| crystal | symmetry | system | theory | result |
|---|---|---|---|---|
| barium calcium niobium oxide (BaCaNb2O6) | P4/mmm | +3.6% shear deformation between [001] and [110] | PBEsol | density of states within about 0.2 eV of the Fermi energy 0.237 states/eV per atom; strain energy Es 2.987 meV atom⁻¹; τ_shear 2.038 GPa |
| zirconium titanium vanadium silicide (Zr2TiVSi4) | Pmm2 | - | r²SCAN | density of states within about 0.2 eV of the Fermi energy 0.473 states/eV per atom |
| AgSbSe2 | P4/mmm | - | RPBE | density of states within about 0.2 eV of the Fermi energy 0.302 states/eV per atom; average band velocity magnitude at EF 4.037 10⁵ m/s |
| CuAl3 | P4/mmm | - | PBE | density of states within about 0.2 eV of the Fermi energy 0.342 states/eV per atom; average band velocity magnitude at EF 9.930 10⁵ m/s |